C15 NaAu2, -1.5% biaxial strain in the (001) plane by DFT-PBE → density of states at the Fermi energy 0.238 states/eV per atom, E(ε) − E(0) 2.620 meV atom⁻¹, average in-plane normal stress (+ tensile, − compressive) -1.427 GPa